Calculated properties

LDA gives a 2D sheet of HfS4Sb (C2/m) (2 ML) (remark: doubtful) a work function φ of 6.1 eV.
TASK gives a (110) thin film of InPd2Zr (~7 Å thick, outermost In replaced by Ga) a work function φ of 3.8 eV.